With RPBE on rescaled r2SCAN geometries, we obtain for an added bromine atom in amorphous Ta2N (mean over cells, most stable site half filled in equilibrium with ideal Br2 gas) (remark: not checked against measurements; a cell of the glass isn't fully settled; a most stable site has a host atom moved to another place, and a lower one may have been missed; a site's energy may be too low, if the glass itself settled; a learned potential made the glass) a gas pressure at 25 °C as log₁₀(p/bar) of 31.7, a gas pressure at 100 °C as log₁₀(p/bar) of 27.3 and a gas pressure at 400 °C as log₁₀(p/bar) of 19.2.